{"formula": "triclinic Hf₄S₄Te₃Se", "sg": "P1", "xc": "r2SCAN+D3(BJ)", "formation energy [eV/atom]": -1.51}